First-principles data

At the r2SCAN+U level, Sr2CoWO6 (space group C2/m) shows an average Bader volume per Sr atom of 15.8 Å3, an average Bader volume per Co atom of 8.8 Å3, an average Bader volume per W atom of 8.3 Å3 and an average Bader volume per O atom of 12.7 Å3. At the DFT (r2SCAN) level, Au7Sn (space group C2/m) shows an average Bader volume per Au atom of 18.4 Å3 and an average Bader volume per Sn atom of 16.8 Å3. At the DFT (r2SCAN) level, ZrPdP (space group #189) shows an average Bader volume per Zr atom of 13.7 Å3, an average Bader volume per Pd atom of 17.0 Å3 and an average Bader volume per P atom of 17.4 Å3. At the DFT (r2SCAN) level, CoNi5Ga2 (space group #55) shows an average Bader volume per Co atom of 10.9 Å3, an average Bader volume per Ni atom of 11.3 Å3 and an average Bader volume per Ga atom of 11.1 Å3. According to DFT (r2SCAN), InClF2 (space group P42/mnm) has an average Bader volume per In atom of 12.0 Å3, an average Bader volume per Cl atom of 28.5 Å3 and an average Bader volume per F atom of 15.1 Å3. At the DFT (r2SCAN) level, CaMg6Ga2 (space group P4/mmm) shows an average Bader volume per Ca atom of 16.0 Å3, an average Bader volume per Mg atom of 17.2 Å3 and an average Bader volume per Ga atom of 42.6 Å3. At the r2SCAN+rVV10 level, Tl2CdBr8 (space group #12) shows an average Bader volume per Tl atom of 23.9 Å3, an average Bader volume per Cd atom of 17.1 Å3 and an average Bader volume per Br atom of 37.5 Å3. At the DFT (r2SCAN) level, ScInF6 (space group #148) shows an average Bader volume per Sc atom of 8.1 Å3, an average Bader volume per In atom of 11.1 Å3 and an average Bader volume per F atom of 16.4 Å3. At the DFT (r2SCAN) level, Ca5MgCu4 (space group #12) shows an average Bader volume per Ca atom of 23.5 Å3, an average Bader volume per Mg atom of 10.0 Å3 and an average Bader volume per Cu atom of 35.2 Å3. According to r2SCAN+rVV10, C30H22N2O2S4 (space group #2) has an average Bader volume per C atom of 9.7 Å3, an average Bader volume per H atom of 6.7 Å3, an average Bader volume per O atom of 19.4 Å3, an average Bader volume per N atom of 10.6 Å3 and an average Bader volume per S atom of 25.7 Å3. At the DFT (r2SCAN) level, Y6Ru5Ag (space group Immm) shows an average Bader volume per Y atom of 14.7 Å3, an average Bader volume per Ru atom of 25.8 Å3 and an average Bader volume per Ag atom of 24.4 Å3. According to DFT (r2SCAN), SrLaAg2 (space group #123) has an average Bader volume per Sr atom of 22.1 Å3, an average Bader volume per La atom of 24.6 Å3 and an average Bader volume per Ag atom of 34.4 Å3. According to r2SCAN+rVV10, NaLa2AgSe4 (space group P2/m) has an average Bader volume per Na atom of 9.3 Å3, an average Bader volume per Ag atom of 21.4 Å3, an average Bader volume per La atom of 21.8 Å3 and an average Bader volume per Se atom of 34.8 Å3. According to DFT (r2SCAN), HfNb3Ga2C2 (space group #156) has an average Bader volume per Hf atom of 13.2 Å3, an average Bader volume per Nb atom of 13.8 Å3, an average Bader volume per Ga atom of 20.2 Å3 and an average Bader volume per C atom of 11.7 Å3. At the r2SCAN+rVV10 level, FrK5I6 (space group #12) shows an average Bader volume per Fr atom of 45.0 Å3, an average Bader volume per K atom of 23.6 Å3 and an average Bader volume per I atom of 63.7 Å3. At the DFT (r2SCAN) level, GaTaO4 (space group #60) shows an average Bader volume per Ga atom of 6.7 Å3, an average Bader volume per Ta atom of 9.1 Å3 and an average Bader volume per O atom of 11.9 Å3. According to DFT (r2SCAN), Sr8Sc (space group #139) has an average Bader volume per Sc atom of 92.6 Å3 and an average Bader volume per Sr atom of 47.1 Å3. According to r2SCAN+rVV10, LiTlZrBr6 (space group P-31c) has an average Bader volume per Li atom of 3.8 Å3, an average Bader volume per Tl atom of 32.2 Å3, an average Bader volume per Zr atom of 12.8 Å3 and an average Bader volume per Br atom of 39.2 Å3. According to DFT (r2SCAN), Li2AgP4O12 (space group P-1) has an average Bader volume per Li atom of 3.2 Å3, an average Bader volume per Ag atom of 18.4 Å3, an average Bader volume per P atom of 2.9 Å3 and an average Bader volume per O atom of 16.3 Å3. According to DFT (r2SCAN), Y2Rh4Ge3Sb (space group #115) has an average Bader volume per Y atom of 15.7 Å3, an average Bader volume per Rh atom of 20.4 Å3, an average Bader volume per Ge atom of 16.6 Å3 and an average Bader volume per Sb atom of 20.1 Å3. According to r2SCAN+rVV10, Sn4AsTe7 (space group P-3m1) has an average Bader volume per Sn atom of 23.7 Å3, an average Bader volume per As atom of 21.4 Å3 and an average Bader volume per Te atom of 36.6 Å3. At the DFT (r2SCAN) level, Y3Pt2Au (space group P4/mmm) shows an average Bader volume per Y atom of 14.8 Å3, an average Bader volume per Pt atom of 28.5 Å3 and an average Bader volume per Au atom of 29.3 Å3. According to DFT (r2SCAN), Pd4Au3Sb2 (space group C2/m) has an average Bader volume per Pd atom of 16.3 Å3, an average Bader volume per Au atom of 18.4 Å3 and an average Bader volume per Sb atom of 18.1 Å3. According to DFT (r2SCAN), SrY2Si2S8 (space group #9) has an average Bader volume per Sr atom of 19.5 Å3, an average Bader volume per Y atom of 15.2 Å3, an average Bader volume per Si atom of 5.3 Å3 and an average Bader volume per S atom of 30.0 Å3. At the DFT (r2SCAN) level, Mg4Pd9Al24 (space group #2) shows an average Bader volume per Mg atom of 6.6 Å3, an average Bader volume per Pd atom of 35.1 Å3 and an average Bader volume per Al atom of 11.5 Å3. At the DFT (r2SCAN) level, Na4TcN3 (space group #9) shows an average Bader volume per Na atom of 9.6 Å3, an average Bader volume per Tc atom of 23.9 Å3 and an average Bader volume per N atom of 22.4 Å3. According to r2SCAN+rVV10, C6H18N16O6 (space group P-1) has an average Bader volume per C atom of 5.5 Å3, an average Bader volume per H atom of 2.8 Å3, an average Bader volume per O atom of 16.5 Å3 and an average Bader volume per N atom of 12.9 Å3. At the DFT (r2SCAN) level, Hf6AuGa (space group Pm-3) shows an average Bader volume per Hf atom of 18.2 Å3, an average Bader volume per Au atom of 28.0 Å3 and an average Bader volume per Ga atom of 23.6 Å3. At the DFT (r2SCAN) level, Ni5Pd2Pt5 (space group #12) shows an average Bader volume per Ni atom of 10.2 Å3, an average Bader volume per Pd atom of 14.4 Å3 and an average Bader volume per Pt atom of 16.4 Å3. According to DFT (r2SCAN), La2Co2Cu (space group #71) has an average Bader volume per La atom of 22.8 Å3, an average Bader volume per Co atom of 18.0 Å3 and an average Bader volume per Cu atom of 18.1 Å3. According to DFT (r2SCAN), K2Zr(PO4)2 (space group P-3) has an average Bader volume per K atom of 20.4 Å3, an average Bader volume per Zr atom of 10.0 Å3, an average Bader volume per P atom of 2.8 Å3 and an average Bader volume per O atom of 17.1 Å3. At the r2SCAN+rVV10 level, RbYbInTe3 (space group #63) shows an average Bader volume per Rb atom of 29.9 Å3, an average Bader volume per Yb atom of 17.9 Å3, an average Bader volume per In atom of 23.1 Å3 and an average Bader volume per Te atom of 49.1 Å3.